DFT results

When thermal atomic layer deposition of molybdenum on Mo(110) from alternating pulses of MoO2(acac)2 and HCOOH (doses: 10 Pa for 2 s then 100 Pa for 10 s, with 5 s purges, acac: acetylacetonate) is calculated with a mean-field microkinetic model on r2SCAN+rVV10//rev-vdW-DF2 (worse than guessing on published processes) (remark: this model missed its lab check; the model has no sink for the precursor's carbon, so any that stays limits growth; saturation is unsure, as dense layers rebuild the surface; no growth of Mo, with solid C favoured; that may be false, as this functional puts deposition too far uphill; not yet steady), the net Mo growth per cycle (400 °C) is 0.00 atoms/nm².